amorphous Si3N4 film surface with NH2 and NH site densities of 4.3 and 4.3 nm⁻², respectively, reaction C2F3O2* + H* → CHF3 + CO2* at a full inhibitor layer of CF3COOH (bound by CF3COOH + NH2* → C2O2F3* + NH3; 3.4 per nm²), cell footprint 1.16 nm²; r2SCAN+rVV10 (remark: one patch of a glass that a learned potential made; the slab has a lower form); Bader net atomic charge of the reacting N at the saddle point: -1.39 e; Bader net atomic charge of the reacting H at the saddle point: 0.48 e